Computed values

rutile TiO2 (space group P4_2/mnm, no. 136), Ru dopant on a Ti site, charge -1, spin 1/2, about D2h symmetry, nucleus: Ru with 6 O at 2.00 to 2.05 Å, part of the defect and with the most spin
functional: DFT-HSE06
remark: transition-metal guests' couplings missed their lab check; the orbital term is left out, and may be large
isotropic ¹⁰¹Ru hyperfine coupling a: 74.8 MHz
axial ¹⁰¹Ru hyperfine coupling b (A∥ = a + 2b): 33.4 MHz